r²SCAN+rVV10 gives a surface Co atom (bonded to 9 Co, and to S of the adsorbate; 0.1 Å above the adsorbate-free surface's top heavy atom) beside intact adsorbed thiophene on adsorbate-free Co(0001) (coverage 1.19 × 10¹⁴ cm⁻²) (remark: at best metastable, as a reacted form is lower) a shortest bond length Co-Co of 2.42 Å, a longest bond length Co-Co of 2.55 Å and a bond length Co-S (to the adsorbate) of 2.25 Å.